DFT results

Mg6La2Ge3, (10-10)-oriented film, ca. 7 Å thick, in the ordered crystal's own setting, outermost Ge sites occupied by Pb by v2-sregTM -> N(E) within ~0.2 eV of E_F 0.587 states/eV per atom
HfZr2Ru3 (space group P-3m1), (10-10) surface plane, 11.8-Å-thick slab by HISS -> calculated electronic band gap 0.00 eV
GaAlS3 (space group Cmc2_1) by rVV10 -> hole effective mass (harmonic mean over directions) 0.708 mₑ, G_Hill 23.48 GPa, Young's modulus E in the Hill approximation 60.05 GPa, Voigt-Reuss-Hill Poisson ratio ν_VRH 0.279
Y5AgIn4 (space group P4/mmm), (101) surface plane, 10.5-Å-thick slab by BLYP -> N(E) within ~0.2 eV of E_F 1.030 states/eV per atom
Ru4Ni (space group Immm), (010) surface plane, 7.4-Å-thick slab by optB86b-vdW -> vacuum work function 5.20 eV
NaLuPo2 (space group R-3m), (11-20) surface plane, 8.8-Å-thick slab by PBEsol -> calculated direct gap E_g,dir 1.292 eV
Cu2PbS2Se (space group Cm) by TM -> N(E) within ~0.4 eV of E_F 0.601 states/eV per atom
Pt7Au2 (space group P-31m), (10-10) surface plane, 8.4-Å-thick slab by PBEsol -> N(E) within ~0.2 eV of E_F 1.590 states/eV per atom
IrRhIn2 (space group Fm-3m) by HSE06 -> N(E) within ~0.4 eV of E_F 0.416 states/eV per atom
MgH6Cu3O6Cl2 (space group P-3m1), neutral Mg-on-Cu antisite (Mg_Cu), periodic cell with 36 atoms by HSE06 (remark: doubtful) -> calculated largest energy gap near the Fermi level 3.699 eV
In3B2PAs4 (space group Imm2), (010) surface, 7.6 Å film by HISS (remark: doubtful: it includes the strain energy of another functional's geometry) -> surface energy σ 0.58 J/m^2
ordered Ba0.75Sr0.25O (space group Amm2) by MACE-MPA-0 (machine-learned potential) -> formation energy per atom -2.61 eV per atom
chromium(V) fluoride (space group Pbcm), substitutional O impurity at the F site (O_F) (site 3 of 4), 1-in-20 replacement by r2SCAN+rVV10 -> unit-cell edge length a 7.461 Å, lattice parameter b 7.472 Å, c 5.500 Å, average distance from the dopant site to its nearest neighbor 1.551 Å, volume change per atom -0.594 %
Cu2MnSiS4 (space group I-42m), neutral Cu-on-Si antisite, 32-atom cell by BEEF-vdW -> cell spin magnetic moment 17 μ_B, largest single-site spin moment (m_max) 4.174 μ_B
K2TlVSe4 (space group I-42m) by BEEF-vdW -> hole effective mass (harmonic mean over directions) 1.002 mₑ
La2RhGe (space group Amm2), neutral Rh interstitial, 24-atom cell, from the pure elements by PBEsol -> defect formation enthalpy ΔH_f 0.35 eV